Computed values

1. free-standing ZrO$_{2}$ slab (parent phase: antipolar orthorhombic Pbca, orientation: (010), cation layers: 6), Miller indices referred to a 10.1 × 5.3 × 5.1 Å cell, NH substituted for O, 2 per 51 Å² surface cell on each side: r²SCAN+rVV10 (remark: not checked against measurements) change from the bulk in the spacing between cation layers 1 and 2 (counted from the surface, mean of both faces) -5.2 %, change from the bulk in the spacing between cation layers 2 and 3 (counted from the surface, mean of both faces) 0.8 %, change from the bulk in the spacing between cation layers 3 and 4 (counted from the surface, mean of both faces) -0.2 %
2. freestanding HfO$_{2}$ membrane with (100) faces and 6 cation layers, derived from the monoclinic P21/c polymorph, 2 O removed per 27 Å² of each surface, with 2 F added in place of each: r²SCAN+rVV10 (remark: not checked against measurements) change from the bulk in the spacing between cation layers 1 and 2 (counted from the surface, mean of both faces) 12.1 %, change from the bulk in the spacing between cation layers 2 and 3 (counted from the surface, mean of both faces) -1.0 %, change from the bulk in the spacing between cation layers 3 and 4 (counted from the surface, mean of both faces) 2.5 %